First-principles data

Crystal  Theory  Co-N distance in the transition state (breaking bond) [Å]  Magnitude of the transition state's imaginary frequency (rigid slab) [cm-1]  Net Bader charge on the adsorbate in the transition state [e]  Zero-point correction to the forward barrier [eV]
the reaction Co(CH3N(CH3)CH2CHN(CH3)CH3)Cl2* → CoCl2* + CH3N(CH3)CH2CHN(CH3)CH3* on Si-terminated CoSi2(111)  rev-vdW-DF2  3.53  105  -1.45  -0.06